r2SCAN+rVV10 run on CsKPdP2 (Cmcm) finished: ΔEf = -0.7 eV atom⁻¹
r2SCAN run on LaBO3 (Cc) finished: ΔEf = -3.3 eV atom⁻¹
r2SCAN run on Ba7Ru8O24 (barium ruthenium oxide) (Pm-3m), (100) surface plane finished: surface energy σ = 1.0 J m-2
r2SCAN run on Ta9B8 (I-4m2) finished: bulk modulus B0 = 293 GPa
r2SCAN run on GdAgTi2O6 (gadolinium silver titanium oxide) (Cmc21) finished: net magnetization = 0.0 μB/atom
HSE06 run on ordered Al2Ge0.5Si0.5As2 (R3m) finished: calculated band gap = 1.7 eV
r2SCAN run on Li2AuTaTe4 (lithium gold tantalum telluride) (Pma2) finished: density ρ = 5.51 g/cm^3, E_compound − E_competing phases = 22 meV per atom, E_coh = 3.57 eV atom⁻¹
TASK run on ScAlCO (P3m1) finished: calculated min. direct gap minus Eg (TASK mGGA) = 1.42 eV
r2SCAN run on YBeSi (yttrium beryllium silicide) (P-6m2) finished: net magnetization = 0.0 μB/atom
BSE on r2SCAN run on (NO)(PF6) (P-1) finished: linear dichroism at the O 1s absorption edge = 15.53 Mb, BSE core-exciton binding energy of the first O K-edge peak = 8.1 eV
PBEsol run on ScHfMn2Co4 (P4/mmm) finished: phonon-limited resistivity along the most conductive direction at 300 K = 12.86 μΩ-cm, average phonon-limited current spin polarization = -72 %, absolute value of the average spin polarisation of the phonon-limited current = 72 %, phonon-limited current spin polarization P, maximized over direction = 72 %
HSE06 run on ordered Cd0.4Zn0.6In0.2Ga0.8AsS (Pmm2) (remark: or more) finished: mh* in the heaviest direction (HSE06) = 50 m0
r2SCAN+rVV10 run on BeSnTe2 (beryllium tin telluride) (P3m1) finished: net magnetization = 0.0 μB/atom
r2SCANh run on CdGe4Te4Se (P3m1) finished: ε_inf = 19.75, frequency of the lowest-lying optic mode at the zone centre = 22 cm-1, maximum zone-center phonon frequency with LO-TO splitting = 194 cm-1
rev-vdW-DF2 run on ordered Sn0.5Ge0.5Sb0.5P0.5 (P4mm) finished: net magnetization = 0.0 μB/atom
PBEsol run on Ta2NbNi2RuB4 (Pmm2) finished: ΔEf = -0.6 eV atom⁻¹